r2SCAN gives H interstitial in amorphous In-Ga-O (In:Ga = 2:1) (Δμ = 0 relative to ½H2, EF = CBM, sample 7 with 180 atoms) (remark: a learned potential made the glass; the activation energy is too high, to judge by measurements) an E_f + Em (lowest formation energy, long-range migration barrier), q = +1 of -0.12 eV.

DD-PBE0 predicts that O vacancy in amorphous In–Zn–O with a cation ratio In:Zn of 1:3 (Δμ = 0 relative to ½O2, EF = CBM, sample 3 with 153 atoms) (remark: a learned potential made the glass; not checked against measurements; the highest saddle's energy is only estimated) has an E_f + Em (lowest formation energy, long-range migration barrier), q = +2 of 3.94 eV.

HSE06 (relaxed in HSE06) predicts that O vacancy in amorphous Ga–Zn–O with a cation ratio Ga:Zn of 1:2 (Δμ = 0 relative to ½O2, EF = CBM, sample 2 with 156 atoms) (remark: a learned potential made the glass; not checked against measurements; corrected for the glass's own relaxation) has an E_f + Em (lowest formation energy, long-range migration barrier), q = +2 of 4.53 eV.

r2SCAN predicts that O-site vacancy in amorphous quaternary In–Ga–Zn–O, In:Ga:Zn = 5:1:6 (Δμ = 0 relative to ½O2, EF = CBM, sample 7 with 162 atoms) (remark: a learned potential made the glass; not checked against measurements; corrected for the glass's own relaxation) has an E_f + Em (lowest formation energy, long-range migration barrier), q = +2 of 2.55 eV.

HISS gives amorphous indium gallium zinc oxide (In:Ga:Zn = 3:1:1 in atomic ratio) with interstitial hydrogen (Δμ = 0 relative to ½H2, EF = CBM, sample 3 with 168 atoms) (remark: a learned potential made the glass; the activation energy is too high, to judge by measurements; corrected for the glass's own relaxation) an E_f + Em (lowest formation energy, long-range migration barrier), q = +1 of 0.53 eV.

HSE06 gives H interstitial in amorphous Ga-Zn-O (Ga:Zn = 5:1) (Δμ = 0 relative to ½H2, EF = CBM, sample 5 with 174 atoms) (remark: a learned potential made the glass; the activation energy is too high, to judge by measurements) an E_f + Em (lowest formation energy, long-range migration barrier), q = +1 of 0.99 eV.

HISS predicts that O-site vacancy in amorphous quaternary In–Ga–Zn–O, In:Ga:Zn = 4:2:3 (Δμ = 0 relative to ½O2, EF = CBM, sample 6 with 168 atoms) (remark: a learned potential made the glass; not checked against measurements; corrected for the glass's own relaxation) has an E_f + Em (lowest formation energy, long-range migration barrier), q = +2 of 4.13 eV.

HISS predicts that amorphous indium tin zinc oxide (In:Sn:Zn = 3:1:2 in atomic ratio) with interstitial hydrogen (Δμ = 0 relative to ½H2, EF = CBM, sample 4 with 145 atoms) (remark: a learned potential made the glass; the activation energy is too high, to judge by measurements) has an E_f + Em (lowest formation energy, long-range migration barrier), q = +1 of 0.25 eV.

HSE06 (relaxed in HSE06) gives an O vacancy in amorphous In-Ga-Zn oxide (In:Ga:Zn = 2:1:2) (161-atom sample no. 7, Fermi level at the conduction band minimum, against ½O2) (remark: a learned potential made the glass; not checked against measurements; the highest saddle's energy is only estimated) an E_f + Em (lowest formation energy, long-range migration barrier), q = +2 of 3.14 eV.

HSE06 gives H interstitial in amorphous Ga-Zn-O (Ga:Zn = 2:1) (Δμ = 0 relative to ½H2, EF = CBM, sample 5 with 168 atoms) (remark: a learned potential made the glass; the activation energy is too high, to judge by measurements) an E_f + Em (lowest formation energy, long-range migration barrier), q = +1 of 0.99 eV.

r2SCAN predicts that V_O defect in amorphous InGaZnO4 with a low density of 4.75 g/cm³ (Δμ = 0 relative to ½O2, EF = CBM, sample 1 with 168 atoms) (remark: a learned potential made the glass; not checked against measurements) has an E_f + Em (lowest formation energy, long-range migration barrier), q = +2 of 4.01 eV.

r2SCAN gives O-site vacancy in amorphous quaternary In–Ga–Zn–O, In:Ga:Zn = 1:1:2 (Δμ = 0 relative to ½O2, EF = CBM, sample 4 with 162 atoms) (remark: a learned potential made the glass; not checked against measurements; corrected for the glass's own relaxation) an E_f + Em (lowest formation energy, long-range migration barrier), q = +2 of 3.40 eV.

HISS predicts that amorphous indium gallium zinc oxide (In:Ga:Zn = 2:1:1 in atomic ratio) with interstitial hydrogen (Δμ = 0 relative to ½H2, EF = CBM, sample 7 with 171 atoms) (remark: a learned potential made the glass; the activation energy is too high, to judge by measurements) has an E_f + Em (lowest formation energy, long-range migration barrier), q = +1 of 0.54 eV.

DD-PBE0 gives O-site vacancy in amorphous quaternary In–Ga–Zn–O, In:Ga:Zn = 4:1:1 (Δμ = 0 relative to ½O2, EF = CBM, sample 1 with 174 atoms) (remark: a learned potential made the glass; not checked against measurements; the highest saddle's energy is only estimated) an E_f + Em (lowest formation energy, long-range migration barrier), q = +2 of 3.25 eV.

DD-PBE0 gives amorphous indium gallium zinc oxide (In:Ga:Zn = 2:3:1 in atomic ratio) with interstitial hydrogen (Δμ = 0 relative to ½H2, EF = CBM, sample 8 with 174 atoms) (remark: a learned potential made the glass; the activation energy is too high, to judge by measurements; the highest saddle's energy is only estimated) an E_f + Em (lowest formation energy, long-range migration barrier), q = +1 of 0.86 eV.

r2SCAN gives H interstitial in amorphous In2O3 (Δμ = 0 relative to ½H2, EF = CBM, sample 1 with 180 atoms) (remark: a learned potential made the glass; the activation energy is too high, to judge by measurements) an E_f + Em (lowest formation energy, long-range migration barrier), q = +1 of -0.61 eV.

r2SCAN predicts that H interstitial in amorphous In-Ga-O (In:Ga = 1:5) (Δμ = 0 relative to ½H2, EF = CBM, sample 2 with 180 atoms) (remark: a learned potential made the glass; the activation energy is too high, to judge by measurements) has an E_f + Em (lowest formation energy, long-range migration barrier), q = +1 of 0.65 eV.

r2SCAN predicts that interstitial H in amorphous Ga-Zn oxide (Ga:Zn = 1:5) (150-atom sample no. 2, Fermi level at the conduction band minimum, against ½H2) (remark: a learned potential made the glass; the activation energy is too high, to judge by measurements) has an E_f + Em (lowest formation energy, long-range migration barrier), q = +1 of 0.21 eV.

HSE06 predicts that amorphous indium gallium zinc oxide (In:Ga:Zn = 3:2:1 in atomic ratio) with interstitial hydrogen (Δμ = 0 relative to ½H2, EF = CBM, sample 1 with 174 atoms) (remark: a learned potential made the glass; the activation energy is too high, to judge by measurements) has an E_f + Em (lowest formation energy, long-range migration barrier), q = +1 of 0.13 eV.

DD-PBE0 gives amorphous indium gallium zinc oxide (In:Ga:Zn = 1:3:6 in atomic ratio) with interstitial hydrogen (sample mean, EF at the conduction-band edge, referenced to ½H2) (remark: a learned potential made the glass; the activation energy is too high, to judge by measurements) an E_f + Em (lowest formation energy, long-range migration barrier), q = +1 of 0.94 eV.

DD-PBE0 gives interstitial H in amorphous In-Zn oxide (In:Zn = 1:2) (156-atom sample no. 1, Fermi level at the conduction band minimum, against ½H2) (remark: a learned potential made the glass; the activation energy is too high, to judge by measurements) an E_f + Em (lowest formation energy, long-range migration barrier), q = +1 of 0.40 eV.

DD-PBE0 gives amorphous indium gallium zinc oxide (In:Ga:Zn = 2:2:1 in atomic ratio) with interstitial hydrogen (Δμ = 0 relative to ½H2, EF = CBM, sample 8 with 168 atoms) (remark: a learned potential made the glass; the activation energy is too high, to judge by measurements) an E_f + Em (lowest formation energy, long-range migration barrier), q = +1 of 0.80 eV.

HISS gives H interstitial in amorphous Ga2O3 (Δμ = 0 relative to ½H2, EF = CBM, sample 6 with 180 atoms) (remark: a learned potential made the glass; the activation energy is too high, to judge by measurements; the highest saddle's energy is only estimated) an E_f + Em (lowest formation energy, long-range migration barrier), q = +1 of 1.49 eV.

r2SCAN predicts that an O vacancy in amorphous In-Ga-Zn oxide (In:Ga:Zn = 5:1:3) (168-atom sample no. 5, Fermi level at the conduction band minimum, against ½O2) (remark: a learned potential made the glass; not checked against measurements) has an E_f + Em (lowest formation energy, long-range migration barrier), q = +2 of 2.79 eV.